Computed values

reaction Ir(C2H4)2(acac)(g) + 35/4 O2(g) → Ir(s) + 7 CO2(g) + 2 CO(g) + 4 H2(g) + 7/2 H2O(g), acac: acetylacetonate by r²SCAN+rVV10//rev-vdW-DF2 (remark: this method missed its lab check, putting depositions too far uphill) => electronic energy change of the reaction, ΔE -32.68 eV, ΔrG at 200 °C, pi = 1 bar for every gas -37.47 eV, ΔrG at 300 °C, pi = 1 bar for every gas -38.33 eV, ΔrG at 400 °C, pi = 1 bar for every gas -39.19 eV
reaction 1/2 [RhCl(CO)2]2(g) → Rh(s) + 2 CO(g) + Cl(g) by RPBE//rev-vdW-DF2 (remark: this method missed its lab check, putting depositions too far uphill) => electronic energy change of the reaction, ΔE 3.87 eV, ΔrG at 200 °C, pi = 1 bar for every gas 2.19 eV, ΔrG at 300 °C, pi = 1 bar for every gas 1.87 eV, ΔrG at 400 °C, pi = 1 bar for every gas 1.55 eV